amorphous In-La oxide (In:La = 5:1) by r2SCAN (remark: a learned potential made the glass; not checked against measurements) → population of 6-fold La sites as a share of all La 8 %, population of 7-fold La sites as a share of all La 42 %, population of 8-fold La sites as a share of all La 40 %, population of 9-fold La sites as a share of all La 10 %